DFT results

Calculations on an Al atom (in C2H8AlN2; bonded to N and C, and to 2 N of the surface) of the adsorbed product of the step N-AlEt2* + N2H4 → N-AlEt(NHNH2)* + C2H6 (earlier: AlEt3 monomer binds at N-H and loses Et as C2H6) on NH2/H-terminated AlN(10-10) (one NH2 on each top-layer Al, one H on each top-layer N) (coverage 1.08 × 10¹⁴ cm⁻²) with PBEsol ΔSCF on r²SCAN+rVV10 geometries (remark: its lab check passed, but had no case like this; the product may have lower forms) yield a XPS chemical shift of Al 2p3/2 from the substrate component of -0.18 eV.

With PBEsol ΔSCF on r²SCAN+rVV10 geometries, we obtain for a surface Al atom (bonded to 5 O, and to S of the adsorbate; 1.5 Å below the adsorbate-free surface's top heavy atom) beside reacted EtSH (split into C2H5S (on Al) and H (on O)) on hydroxyl-terminated alpha-Al2O3(1-102) with 4.1 terminal and 4.1 bridging OH groups per square nanometer (coverage 0.82 × 10¹⁴ cm⁻²) (remark: its lab check passed, but had no case like this; other products may be lower) a XPS chemical shift of Al 2p3/2 from the substrate component of 0.01 eV.